{"compound": "La2SbS5", "space_group": "Pbam", "method": "HSE06", "calculated band gap [eV]": 0.00}
{"compound": "PuSbTe", "space_group": "P4/nmm", "method": "HSE06", "calculated band gap [eV]": 0.00}